Computed values

According to r2SCAN+rVV10, orthorhombic CsCuZnHfS₄ (space group No. 40) has a calculated band gap of 2.5 eV.
At the r2SCAN+U level, orthorhombic Mn₃Nb₈O₁₆ (space group No. 53) (remark: the magnetic order is undecided) shows a max. atomic moment of 4.23 μB, a μ_0M of 0.50 T, an unsigned degree of spin polarisation at E_F of 42 % and a min(E_non-FM) − E_FM of 1 meV per magnetic atom.
According to r²SCAN, monoclinic BeB₁₄₄O₂₃ (space group No. 8) has a net spin moment of 0.0 μB per atom.
At the r2SCAN+rVV10 level, orthorhombic PbAc₂Sc₂S₇ (space group No. 36) shows an enthalpy of formation of -2.1 eV atom⁻¹.
At the r²SCAN level, pyrite-type GeN2 (space group Pa-3) shows a density of 6.53 g/cc, a decomposition energy (negative if stable) of 325 meV per atom and a cohesive energy of 4.29 eV atom⁻¹.
At the r²SCAN level, GaSnI4 (space group C2/m) shows a bulk modulus B of 7 GPa.
At the PBEsol level, BaCe4O6 (space group Cmcm) (remark: the magnetic order is undecided) shows a net spin moment of 0.0 μB per atom.
At the r²SCAN level, rhombohedral Y₁₄H₃O₁₄F₁₁ (space group No. 146) shows an enthalpy of formation of -3.8 eV atom⁻¹.
At the learned potential, on a structure that it relaxed and DFT didn't level, monoclinic Mn₃Pd₂(510) surface (space group No. 12) shows a MLIP adsorption energy of H (MLIP-relaxed structure, no DFT relaxation) of -0.50 eV.
According to r²SCAN, orthorhombic MgNi₂H₃ (space group No. 64) has a shear modulus of 63 GPa and a tensile modulus of 163 GPa.
According to r²SCAN, hexagonal TiMo₂As₂S₂ (space group No. 194) has a density of 6.08 g/cc, a decomposition energy (negative if stable) of 109 meV per atom, a cohesive energy of 4.69 eV atom⁻¹ and a total DOS at the Fermi energy of 0.20 per eV per atom.
At the r2SCAN+rVV10 level, trigonal ThHf₂Se₆ (space group No. 162) shows a shear modulus of 18 GPa and a tensile modulus of 46 GPa.
At the r²SCAN level, rhombohedral Li₆Ag₃Ta₁₅O₄₄ (space group No. 148) shows an enthalpy of formation of -2.7 eV atom⁻¹.
According to r²SCAN, monoclinic V₂Mo₂O₁₁ (space group No. 12) has a calculated band gap of 1.0 eV.
At the r²SCAN level, tetragonal U₅Ge₃ (space group No. 140) shows a calculated band gap of 0.0 eV.
At the r²SCAN level, cubic ScHf₃N₄ (space group No. 221) shows a mean specific surface energy of the Wulff polyhedron of 1.62 J/m², a percentage area of the main crystallographic form in the equilibrium habit of 100 %, an equilibrium morphology flatness of 1, an elongation of the equilibrium morphology of 1, a sphericity of the equilibrium crystal shape of 0.81 and a ΔE_f (5 nm particle) of -1.833 eV atom⁻¹.